Hg2ZnSe3 (space group P1, triclinic) by HSE06+D3(BJ) (remark: doubtful: it includes the strain energy of another functional's geometry) -> energy of mixing ΔE_mix (reference states: HgSe and ZnSe, both in space group P3221) 22.30 meV per atom